First-principles data

r²SCAN gives GePt2SiTi2 in Pmn2_1 a lattice parameter a of 3.836 angstrom, a cell length b of 6.398 angstrom and a unit-cell parameter c of 7.429 angstrom.